Simulation summary

rev-vdW-DF2 run on the sublimation 1/3 Al3(OMe)3Cl6(s) → AlCCl2H3O(g), molecular crystal, space group P21/c, 4 formula units per primitive cell (remark: this method missed its lab check on differences between like compounds) finished: zero-point energy change on sublimation = -6.2 kJ/mol
rev-vdW-DF2 run on solid Ni(C6H14NO)2 (C6H14NO has SMILES CN(C)C(C)(C)C[O-]), 4-formula-unit primitive cell of the Pbca molecular solid (remark: this method missed its lab check on differences between like compounds) finished: zero-point energy change on sublimation = -3.3 kJ/mol
rev-vdW-DF2 run on sublimation Ga2(C5H10N)2H4(s) → Ga2(C5H10N)2H4(g) (C5H10N has SMILES C1CC[N-]CC1), molecular solid, space group: P21/c, formula units per primitive cell: 2 (remark: this method missed its lab check on differences between like compounds) finished: zero-point energy change on sublimation = -2.4 kJ/mol
rev-vdW-DF2 run on solid-to-gas transition 2 ZnCl2 → Zn2Cl4, framework structure, space group P21/c, 12 formula units per primitive cell (remark: this method missed its lab check on differences between like compounds) finished: zero-point energy change on sublimation = -3.5 kJ/mol